Relaxed structures from a DFT study of these cases:
- bulk tetragonal (P4mm) PbTiO3; stress-free
- bulk fcc Rh; stress-free
- a shorted capacitor of tetragonal (P4mm) PbTiO3 (001) between Rh(001) electrodes; 16 cation planes thick, ending in TiO2 below and PbO above, fcc Rh strained to fit the film, abrupt single-domain model

They can include metastable forms, forms that only their symmetry keeps from distorting, and reference structures, such as a clean host or a free molecule. Many lattices were held, and may come from another functional. Learned potentials proposed many of the starting structures, and made any amorphous part.

A periodic stack of film and electrode (24 O, 8 Pb, 10 Rh and 8 Ti atoms), relaxed in r2SCAN+rVV10 with its third lattice vector free:
50
Lattice="3.8785 0 0 0 3.8785 0 0 1.9393 43.7973" pbc="T T T"
O 0 1.939 1.59
O 1.939 3.879 1.59
Ti 1.939 1.939 1.93
O 1.939 1.939 3.698
Pb 0 3.879 4.167
O 0 1.939 5.764
O 1.939 3.879 5.764
Ti 1.939 1.939 6.104
O 1.939 1.939 7.873
Pb 0 3.879 8.342
O 0 1.939 9.941
O 1.939 3.879 9.941
Ti 1.939 1.939 10.282
O 1.939 1.939 12.05
Pb 0 3.879 12.519
O 0 1.939 14.117
O 1.939 3.879 14.117
Ti 1.939 1.939 14.456
O 1.939 1.939 16.225
Pb 0 3.879 16.697
O 0 1.939 18.297
O 1.939 3.879 18.296
Ti 1.939 1.939 18.636
O 1.939 1.939 20.406
Pb 0 3.879 20.878
O 0 1.939 22.479
O 1.939 3.879 22.479
Ti 1.939 1.939 22.821
O 1.939 1.939 24.59
Pb 0 3.879 25.068
O 0 1.939 26.668
O 1.939 3.879 26.668
Ti 1.939 1.939 27.016
O 1.939 1.939 28.798
Pb 0 3.879 29.284
Rh 1.939 1.939 31.857
Rh 0 3.879 31.933
Rh 0 1.939 33.664
Rh 1.939 3.879 33.669
Rh 1.939 1.939 35.55
Rh 0 3.879 35.558
Rh 0 1.939 37.443
Rh 1.939 3.879 37.399
Rh 1.939 1.939 39.231
Rh 0 3.879 39.23
O 1.939 1.939 41.245
O 0 3.879 41.243
Ti 1.939 3.879 41.564
O 1.939 3.879 43.337
Pb 0 1.939 43.789

A periodic stack of film and electrode (24 O, 8 Pb, 10 Rh and 8 Ti atoms), relaxed in r2SCAN+rVV10 with its third lattice vector free:
50
Lattice="3.8785 0 0 0 3.8785 0 0 1.9393 42.0404" pbc="T T T"
Pb 0 3.879 0.14
O 0 1.939 1.767
O 1.939 3.879 1.771
Ti 1.939 1.939 1.967
O 1.939 1.939 3.797
Pb 0 3.879 4.105
O 0 1.939 5.806
O 1.939 3.879 5.805
Ti 1.939 1.939 6.04
O 1.939 1.939 7.862
Pb 0 3.879 8.157
O 0 1.939 9.866
O 1.939 3.879 9.866
Ti 1.939 1.939 10.104
O 1.939 1.939 11.924
Pb 0 3.879 12.218
O 0 1.939 13.925
O 1.939 3.879 13.924
Ti 1.939 1.939 14.161
O 1.939 1.939 15.983
Pb 0 3.879 16.278
O 0 1.939 17.987
O 1.939 3.879 17.987
Ti 1.939 1.939 18.226
O 1.939 1.939 20.047
Pb 0 3.879 20.341
O 0 1.939 22.048
O 1.939 3.879 22.047
Ti 1.939 1.939 22.284
O 1.939 1.939 24.107
Pb 0 3.879 24.395
O 0 1.939 26.1
O 1.939 3.879 26.099
Ti 1.939 1.939 26.323
O 1.939 1.939 28.163
Pb 0 3.879 28.415
O 0 1.939 30.107
O 1.939 3.879 30.098
Ti 1.939 1.939 30.309
Rh 0 1.939 32.219
Rh 1.939 3.879 32.213
Rh 1.939 1.939 34.114
Rh 0 3.879 34.064
Rh 0 1.939 35.935
Rh 1.939 3.879 35.946
Rh 1.939 1.939 37.807
Rh 0 3.879 37.82
Rh 0 1.939 39.523
Rh 1.939 3.879 39.794
O 1.939 3.879 41.799
